DFT results

optB88-vdW//rev-vdW-DF2 predicts that the elementary step CH₃C(O)CHCHCHC* + O* → CH₃C(O)CHCCHC* + OH* on Ru(0001) (remark: the same calculation in rev-vdW-DF2 missed its lab check) has a barrier height from the separately adsorbed reactants of 1.67 eV.

r²SCAN+rVV10//rev-vdW-DF2 gives the conversion of adsorbed Ir(C₂H₅)F₅ and adsorbed hydrogen into adsorbed IrF₅ and adsorbed C₂H₆ on Al/Ir-terminated IrAl(110) (remark: the same calculation in rev-vdW-DF2 missed its lab check; only an estimate, as no saddle converged) a barrier height from the separately adsorbed reactants of 1.40 eV.

rev-vdW-DF2 predicts that the reaction of adsorbed Al(CH₃)₃F with adsorbed MoF₄ to form adsorbed Al(CH₃)₂F and Mo(CH₃)F₄ on Mo(110) (remark: this method missed its lab check) has a barrier height from the separately adsorbed reactants of 1.02 eV.

rev-vdW-DF2 predicts that the Si₂H₆* + Cl* -> SiH₃SiH₂* + HCl* step on the Si-terminated CoSi₂(111) slab (remark: this method missed its lab check; an adsorbed state has a lower form, perhaps behind a barrier; a lower minimum lies just before the saddle; DFT didn't follow the whole path) has a barrier height from the separately adsorbed reactants of 0.81 eV.

rev-vdW-DF2 gives the reaction of adsorbed TiBr₄ with adsorbed Al to form adsorbed TiBr₃ and adsorbed AlBr on the Al-terminated (110) facet of Al₃Ti (remark: this method missed its lab check; the program warned about an electronic state) a barrier height from the separately adsorbed reactants of 0.56 eV.

rev-vdW-DF2 predicts that the reaction MoF6* + SiCl3* → MoF5* + SiCl3F* on Si-terminated Mo3Si(110) (remark: this method missed its lab check; the saddle is only one stage's, and another may be higher; DFT didn't follow the whole path) has a barrier height from the separately adsorbed reactants of 0.96 eV.

optB88-vdW//rev-vdW-DF2 gives the reaction Al(N(CH3)2)2* + TiCl4* → Al(N(CH3)2)2Cl* + TiCl3* on Al-terminated γ-TiAl(110) (remark: the same calculation in rev-vdW-DF2 missed its lab check; the program warned about an electronic state; close to its periodic image, so may depend on the cell's size; a lower minimum lies just before the saddle) a barrier height from the separately adsorbed reactants of 0.41 eV.

r²SCAN+rVV10//rev-vdW-DF2 gives the reaction Rh(acac)(CO)2* + H* → Rh(CO)2* + Hacac* on Rh(111) precovered with 5.1 H per nm² (1.57 nm² cell, Hacac: acetylacetone (enol), acac: acetylacetonate) (remark: the same calculation in rev-vdW-DF2 missed its lab check on clean surfaces' barriers; the barrier may be too low, as DFT didn't follow the whole path; DFT didn't follow the whole path; the slab's lower magnetic state isn't used) a barrier height from the separately adsorbed reactants of 1.41 eV.